First-principles data

crystal & symmetry & theory & theoretical direct band gap [eV] \\
\hline
AgGdTe2 & #156 & HSE06 hybrid DFT & 1.85 \\
CrCs2I6In & #225 & HSE06 hybrid DFT & 0.95 \\